Relaxed structures from a DFT study of Sb on P's site at the In core of the 90° Shockley partial in InP (F-43m)

They can include metastable forms and reference structures, such as a clean host or a free molecule. Learned potentials proposed many of the starting structures, and made any amorphous part.

The defect in the dipole's cell (In288P287Sb), relaxed in r2SCAN:
576
Lattice="20.4103 -20.5032 0.021 22.9027 20.5032 -0.0398 0 0 16.707" pbc="T T T"
P 11.417 -10.675 0.022
P 21.134 -7.262 0.002
P 28.298 -7.261 -0.001
In 8.949 -6.369 0.022
In 23.543 -6.397 -0.001
In 30.698 -6.431 0.021
P 30.778 -3.864 0.008
P 37.689 -3.93 0
P 8.849 -3.813 0.021
P 16.479 -3.84 -0.003
In 3.96 -2.976 0.007
In 18.927 -2.985 -0.005
In 1.11 0.427 0.008
In 8.184 0.419 0.044
P 36.876 2.934 -0.006
In 17.401 3.917 -0.013
In 24.497 3.869 -0.016
P 24.604 6.423 -0.008
P 31.884 6.357 0.039
P 17.45 6.458 0
In 34.308 7.247 -0.007
In 19.841 7.291 -0.008
In 27.023 7.268 -0.001
P 12.646 9.798 -0.018
P 19.844 9.84 0.001
P 27.054 9.828 -0.006
In 15.04 10.63 0.029
In 22.239 10.698 -0.011
In 29.473 10.685 0.009
P 29.438 13.247 -0.013
P 22.181 13.254 -0.015
In 17.388 14.026 -0.005
In 24.585 14.107 -0.021
In 19.635 17.493 -0.03
P 3.536 -0.438 0.076
In 31.868 3.78 0.113
P 15.003 13.178 0.086
In 14.595 0.617 0.153
In 33.181 -3.088 0.288
P 33.93 -0.618 0.903
In 12.045 0.681 1.242
P 36.001 -0.63 1.743
P 12.743 -3.773 1.933
In 12.677 -6.34 2.014
P 30.053 -0.498 2.005
In 25.396 0.447 1.988
In 40.844 0.447 2.041
P 11.433 3.082 1.968
In 6.745 3.909 2.023
In 13.804 3.954 2.033
In 9.061 7.289 2.027
P 22.836 20.057 2.049
P 17.623 -17.508 2.091
In 20.034 -16.648 2.096
P 19.911 -14.095 2.093
P 27.077 -14.049 2.062
In 15.03 -13.271 2.099
In 22.318 -13.241 2.091
P 15.036 -10.694 2.094
P 22.283 -10.684 2.087
P 29.444 -10.673 2.074
In 31.855 -9.898 2.085
In 10.213 -9.777 2.116
In 17.461 -9.825 2.094
In 24.681 -9.819 2.087
P 31.841 -7.359 2.091
P 17.514 -7.258 2.099
P 24.717 -7.264 2.084
P 10.225 -7.195 2.105
In 19.94 -6.403 2.091
In 27.116 -6.419 2.083
P 27.224 -3.861 2.074
P 5.214 -3.817 2.108
P 20.098 -3.842 2.094
In 36.511 -3.143 2.103
In 22.522 -2.965 2.076
In 29.62 -3.039 2.093
In 7.637 -2.918 2.143
In 15.263 -2.924 2.064
P 15.939 -0.436 2.078
P 22.958 -0.427 2.054
In 4.8 0.428 2.139
In 18.309 0.431 2.079
P 4.388 2.974 2.07
P 18.52 2.991 2.076
P 25.714 2.994 2.06
In 35.544 3.719 2.081
In 28.167 3.824 2.071
In 20.911 3.859 2.078
P 35.507 6.314 2.07
P 21.011 6.416 2.082
P 28.244 6.39 2.081
P 13.847 6.488 2.075
In 30.677 7.234 2.132
In 16.251 7.273 2.089
In 23.41 7.283 2.082
P 16.246 9.817 2.112
P 23.437 9.842 2.081
P 30.702 9.813 2.097
In 18.636 10.667 2.092
In 25.846 10.698 2.081
P 18.583 13.218 2.093
P 25.807 13.26 2.072
In 20.969 14.087 2.076
In 28.222 14.125 2.077
P 20.834 16.643 2.059
In 23.221 17.511 2.051
In 34.222 -6.541 2.221
P 7.261 -0.373 2.276
P 33.034 2.882 2.251
P 34.163 -4.002 2.409
In 32.354 0.415 2.653
Sb 12.276 -0.417 3.827
In 28.834 0.429 4.037
In 37.081 0.425 3.993
In 11.563 -3.072 4.114
P 26.451 -0.438 4.128
P 39.559 -0.44 4.057
P 14.955 3.018 4.117
P 7.862 3.116 4.132
In 39.287 3.836 4.131
In 10.261 3.927 4.09
P 10.255 6.475 4.109
P 24.431 16.648 4.144
In 19.634 17.525 4.134
P 21.227 -17.519 4.183
In 23.629 -16.663 4.185
P 16.276 -14.109 4.181
P 23.504 -14.108 4.179
In 18.695 -13.247 4.179
In 25.898 -13.249 4.171
P 11.42 -10.687 4.197
P 18.674 -10.687 4.177
P 25.85 -10.697 4.172
In 28.246 -9.868 4.167
In 13.835 -9.777 4.175
In 21.088 -9.831 4.175
P 21.137 -7.272 4.173
P 28.244 -7.327 4.172
P 13.857 -7.196 4.154
In 30.657 -6.593 4.185
In 16.304 -6.366 4.181
In 23.541 -6.401 4.169
In 9.001 -6.294 4.2
P 30.639 -4.069 4.165
P 37.699 -3.905 4.204
P 16.428 -3.8 4.185
P 23.684 -3.844 4.164
P 9.002 -3.703 4.213
In 3.932 -2.991 4.187
In 18.897 -2.959 4.173
In 26.089 -2.984 4.159
P 3.535 -0.448 4.174
P 19.371 -0.429 4.221
In 1.131 0.433 4.152
In 21.801 0.438 4.17
In 14.873 0.456 4.195
P 29.36 2.947 4.183
P 22.094 2.989 4.162
P 36.848 2.968 4.15
In 17.34 3.86 4.159
In 24.509 3.856 4.152
P 31.88 6.348 4.245
P 17.42 6.413 4.178
P 24.615 6.417 4.164
In 34.31 7.231 4.165
In 12.651 7.287 4.163
In 19.815 7.261 4.17
In 27.033 7.273 4.166
P 12.637 9.828 4.171
P 19.831 9.815 4.176
P 27.07 9.84 4.166
In 15.047 10.614 4.209
In 22.225 10.681 4.17
In 29.491 10.711 4.177
P 22.172 13.238 4.164
P 29.482 13.286 4.162
In 17.39 14.043 4.188
In 24.573 14.094 4.159
In 31.852 3.77 4.334
P 15.022 13.154 4.264
In 8.331 0.604 4.442
In 32.925 -3.126 4.488
P 32.255 -0.637 5.128
In 10.753 0.667 5.833
P 30.177 -0.632 5.948
P 36.12 -0.504 6.138
In 40.813 0.431 6.147
In 29.581 -3.125 6.238
In 25.365 0.462 6.243
P 11.418 3.101 6.194
In 20.9 3.844 6.248
In 13.828 3.863 6.225
In 28.132 3.854 6.244
P 13.835 6.421 6.236
In 9.065 7.275 6.211
P 25.792 13.236 6.247
In 20.968 14.094 6.249
In 28.205 14.093 6.247
P 20.828 16.652 6.227
In 23.217 17.522 6.23
P 22.842 20.072 6.193
P 17.597 -17.52 6.263
In 20.015 -16.662 6.267
P 19.899 -14.104 6.27
P 27.079 -14.063 6.273
In 22.308 -13.251 6.267
In 15.073 -13.228 6.27
P 15.053 -10.663 6.259
P 22.274 -10.692 6.265
P 29.446 -10.68 6.255
In 31.849 -9.878 6.285
In 10.216 -9.782 6.287
In 17.477 -9.814 6.264
In 24.672 -9.828 6.256
P 17.526 -7.254 6.254
P 24.703 -7.274 6.26
P 31.84 -7.337 6.297
P 10.226 -7.2 6.287
In 19.95 -6.402 6.258
In 27.104 -6.448 6.262
In 12.674 -6.339 6.284
P 5.18 -3.858 6.27
P 27.188 -3.894 6.259
P 12.741 -3.764 6.295
P 20.103 -3.846 6.25
In 36.503 -3.051 6.276
In 22.526 -2.974 6.254
In 7.589 -2.944 6.287
In 15.244 -2.91 6.291
P 6.954 -0.459 6.348
P 22.961 -0.437 6.257
In 4.596 0.417 6.31
In 18.166 0.434 6.317
P 4.381 2.979 6.26
P 18.497 2.983 6.253
P 25.694 3.005 6.252
In 35.637 3.841 6.28
In 6.755 3.89 6.258
P 21.004 6.404 6.257
P 28.233 6.412 6.263
P 35.557 6.4 6.256
In 16.23 7.251 6.269
In 23.406 7.267 6.251
In 30.664 7.26 6.309
P 16.239 9.799 6.296
P 23.43 9.826 6.256
P 30.698 9.831 6.273
In 18.633 10.649 6.265
In 25.841 10.677 6.255
P 18.589 13.201 6.266
In 34.232 -6.531 6.367
P 15.716 -0.378 6.43
P 33.219 2.938 6.433
P 34.187 -3.987 6.485
In 33.843 0.463 6.824
P 10.521 -0.455 8.128
In 29.134 0.436 8.19
In 37.358 0.402 8.17
In 25.889 -13.197 8.344
P 25.868 -10.649 8.346
In 28.273 -9.819 8.34
P 13.902 -7.253 8.344
In 23.542 -6.397 8.35
P 16.481 -3.842 8.34
P 23.693 -3.836 8.345
In 18.928 -2.987 8.348
In 26.099 -2.957 8.339
In 11.266 -2.922 8.269
P 39.742 -0.456 8.281
P 26.65 -0.431 8.256
In 21.789 0.443 8.331
P 36.876 2.933 8.348
P 7.931 2.985 8.326
P 22.082 2.992 8.342
P 29.395 2.976 8.311
P 15.006 3.108 8.334
In 39.29 3.85 8.325
In 10.283 3.929 8.297
In 17.382 3.901 8.344
In 24.496 3.867 8.34
P 24.602 6.422 8.347
P 10.245 6.47 8.308
In 12.654 7.254 8.324
In 19.832 7.282 8.347
P 12.645 9.796 8.337
P 27.052 9.825 8.349
In 22.234 10.692 8.344
P 22.176 13.249 8.34
P 29.434 13.241 8.343
In 17.388 14.025 8.35
In 24.58 14.102 8.336
P 24.443 16.657 8.319
In 19.634 17.492 8.323
P 21.211 -17.521 8.358
In 23.609 -16.658 8.36
P 16.279 -14.095 8.363
P 23.507 -14.098 8.355
In 18.699 -13.238 8.36
P 11.418 -10.676 8.382
P 18.673 -10.677 8.357
In 13.847 -9.817 8.36
In 21.087 -9.823 8.353
P 21.134 -7.262 8.352
P 28.299 -7.264 8.351
In 8.946 -6.377 8.375
In 16.335 -6.396 8.35
In 30.698 -6.431 8.374
P 30.779 -3.865 8.361
P 37.689 -3.931 8.353
P 8.843 -3.822 8.381
In 3.951 -2.982 8.367
P 19.393 -0.457 8.353
P 3.503 -0.446 8.43
In 1.086 0.426 8.361
In 8.13 0.404 8.423
P 17.442 6.445 8.355
P 31.884 6.357 8.395
In 34.308 7.246 8.35
In 27.022 7.265 8.354
P 19.839 9.833 8.356
In 15.039 10.628 8.384
In 29.471 10.68 8.364
P 15.002 13.176 8.441
In 14.542 0.594 8.531
In 31.869 3.779 8.468
In 33.181 -3.088 8.641
P 33.931 -0.618 9.256
In 12.059 0.601 9.832
P 36.003 -0.63 10.097
P 12.756 -3.725 10.288
In 25.402 0.448 10.342
P 17.62 -17.51 10.444
In 20.031 -16.648 10.449
P 19.91 -14.094 10.446
P 27.074 -14.054 10.418
In 22.316 -13.241 10.442
P 22.282 -10.683 10.439
P 29.44 -10.666 10.43
In 31.854 -9.897 10.439
In 17.464 -9.826 10.448
In 24.68 -9.819 10.438
P 31.84 -7.358 10.444
P 24.717 -7.264 10.436
In 19.944 -6.406 10.444
In 27.115 -6.418 10.433
In 12.675 -6.303 10.387
P 27.224 -3.86 10.426
P 20.101 -3.845 10.446
In 22.524 -2.967 10.43
In 29.62 -3.038 10.446
In 15.283 -2.925 10.409
P 30.055 -0.498 10.358
P 22.967 -0.429 10.409
In 40.838 0.446 10.397
P 4.382 2.98 10.425
P 11.428 3.048 10.369
P 18.512 2.983 10.432
P 25.718 2.995 10.414
In 35.545 3.718 10.435
In 28.17 3.827 10.425
In 6.745 3.902 10.383
In 13.79 3.947 10.398
In 20.904 3.855 10.433
P 35.509 6.314 10.425
P 21.007 6.412 10.437
P 28.247 6.394 10.436
P 13.84 6.481 10.432
In 9.053 7.297 10.387
In 16.245 7.264 10.444
In 23.406 7.281 10.437
P 23.435 9.84 10.436
In 18.633 10.661 10.446
In 25.846 10.697 10.436
P 18.581 13.214 10.448
P 25.807 13.258 10.427
In 20.966 14.084 10.431
In 28.223 14.125 10.434
P 20.831 16.64 10.413
In 23.217 17.509 10.407
P 22.827 20.055 10.408
In 15.032 -13.274 10.455
P 15.04 -10.697 10.453
In 10.216 -9.764 10.473
P 17.519 -7.259 10.452
P 10.231 -7.179 10.462
P 5.213 -3.819 10.465
In 36.511 -3.143 10.456
In 7.636 -2.917 10.505
P 15.909 -0.437 10.457
In 4.744 0.431 10.495
In 18.284 0.426 10.453
In 30.68 7.24 10.487
P 16.243 9.81 10.467
P 30.707 9.821 10.452
In 34.221 -6.54 10.575
P 7.186 -0.386 10.629
P 33.036 2.883 10.605
P 34.163 -4.002 10.762
In 32.355 0.416 11.006
P 12.344 -0.423 12.206
In 37.08 0.425 12.348
In 11.649 -2.885 12.447
P 39.557 -0.44 12.415
In 28.838 0.43 12.39
P 21.221 -17.518 12.536
In 23.621 -16.658 12.538
P 16.278 -14.112 12.534
P 23.5 -14.104 12.532
In 18.697 -13.248 12.533
In 25.894 -13.248 12.524
P 18.677 -10.688 12.531
P 25.847 -10.695 12.525
In 28.24 -9.858 12.519
In 13.836 -9.771 12.528
In 21.09 -9.832 12.529
P 21.14 -7.273 12.526
P 28.242 -7.319 12.525
P 13.863 -7.187 12.507
In 30.656 -6.591 12.539
In 16.313 -6.366 12.534
In 23.543 -6.401 12.522
P 30.639 -4.067 12.518
P 16.436 -3.802 12.539
P 23.686 -3.845 12.517
In 3.933 -2.99 12.544
In 18.903 -2.965 12.528
In 26.09 -2.984 12.513
P 3.517 -0.45 12.543
P 26.456 -0.439 12.481
In 1.118 0.434 12.513
In 14.736 0.407 12.541
In 21.807 0.438 12.522
P 29.363 2.949 12.536
P 14.929 2.979 12.47
P 22.097 2.99 12.513
P 36.848 2.967 12.504
P 7.869 3.119 12.492
In 17.318 3.833 12.513
In 39.288 3.833 12.486
In 10.264 3.945 12.466
In 24.512 3.86 12.505
P 17.41 6.392 12.531
P 24.621 6.422 12.516
P 10.251 6.489 12.47
In 34.312 7.236 12.519
In 12.649 7.293 12.518
In 19.804 7.251 12.524
In 27.038 7.284 12.519
P 12.637 9.832 12.525
P 19.827 9.807 12.529
P 27.082 9.852 12.519
In 22.221 10.677 12.524
In 29.503 10.735 12.531
P 22.171 13.234 12.518
P 29.509 13.317 12.515
In 17.389 14.043 12.542
In 24.573 14.093 12.513
P 24.432 16.647 12.499
In 19.633 17.525 12.489
P 11.422 -10.681 12.551
In 9.031 -6.233 12.552
P 37.698 -3.905 12.559
P 9.066 -3.625 12.56
P 19.38 -0.435 12.574
P 31.882 6.352 12.599
In 15.047 10.614 12.563
P 15.022 13.154 12.617
In 8.337 0.599 12.721
In 31.854 3.773 12.687
In 32.925 -3.125 12.842
P 32.255 -0.636 13.482
In 10.829 0.592 13.95
P 30.178 -0.631 14.302
P 36.119 -0.503 14.493
In 40.813 0.431 14.506
P 11.429 3.034 14.526
P 17.597 -17.521 14.618
In 20.015 -16.662 14.623
P 19.899 -14.104 14.625
P 27.076 -14.06 14.625
In 22.308 -13.251 14.623
In 15.075 -13.23 14.621
P 15.057 -10.667 14.606
P 22.274 -10.692 14.621
P 29.442 -10.664 14.607
In 31.849 -9.874 14.639
In 10.219 -9.765 14.637
In 17.48 -9.814 14.617
In 24.671 -9.826 14.611
P 17.53 -7.255 14.609
P 24.703 -7.272 14.615
P 10.232 -7.178 14.637
In 19.954 -6.404 14.612
In 27.104 -6.445 14.618
In 12.675 -6.302 14.618
P 27.188 -3.892 14.614
P 5.203 -3.84 14.62
P 20.105 -3.849 14.607
P 12.748 -3.717 14.627
In 29.581 -3.124 14.591
In 36.503 -3.051 14.63
In 22.528 -2.975 14.609
In 7.615 -2.909 14.626
P 22.969 -0.438 14.607
In 18.152 0.433 14.648
In 25.371 0.463 14.595
P 4.376 2.984 14.612
P 18.499 2.981 14.602
P 25.698 3.007 14.604
In 20.902 3.844 14.597
In 35.638 3.842 14.633
In 6.749 3.892 14.61
In 13.819 3.861 14.569
In 28.135 3.858 14.597
P 13.833 6.418 14.587
P 21.006 6.405 14.609
P 28.237 6.417 14.616
P 35.558 6.4 14.609
In 16.229 7.247 14.62
In 9.055 7.296 14.561
In 23.408 7.27 14.603
P 16.239 9.796 14.648
P 23.435 9.83 14.608
P 30.703 9.841 14.626
In 18.632 10.648 14.617
In 25.846 10.686 14.606
P 18.589 13.2 14.619
P 25.803 13.245 14.598
In 20.968 14.094 14.602
In 28.217 14.11 14.596
P 20.829 16.653 14.58
In 23.217 17.523 14.583
P 22.842 20.072 14.557
P 31.84 -7.334 14.651
In 34.232 -6.529 14.72
In 15.256 -2.914 14.651
P 6.99 -0.421 14.676
P 15.698 -0.38 14.748
In 4.619 0.426 14.655
In 30.667 7.268 14.662
P 34.186 -3.986 14.839
P 33.219 2.938 14.786
In 33.843 0.463 15.178
P 10.541 -0.466 16.293
In 29.134 0.436 16.544
In 37.357 0.403 16.525
In 11.275 -2.919 16.626
P 39.74 -0.456 16.638
P 26.649 -0.431 16.612
In 10.282 3.939 16.604
P 10.247 6.478 16.64
P 21.214 -17.522 16.712
In 23.611 -16.658 16.717
P 16.28 -14.095 16.717
P 23.508 -14.098 16.711
In 18.699 -13.238 16.716
In 25.889 -13.194 16.696
P 18.673 -10.677 16.712
P 25.867 -10.646 16.7
In 13.847 -9.819 16.701
In 21.088 -9.822 16.709
In 28.272 -9.815 16.698
P 13.903 -7.254 16.669
In 16.334 -6.396 16.702
P 23.694 -3.836 16.7
In 26.1 -2.957 16.695
P 19.396 -0.456 16.681
In 21.792 0.444 16.674
P 7.934 2.994 16.675
P 22.083 2.994 16.691
P 29.395 2.976 16.664
P 15.027 3.131 16.675
In 39.291 3.85 16.68
In 12.657 7.256 16.675
P 24.451 16.663 16.67
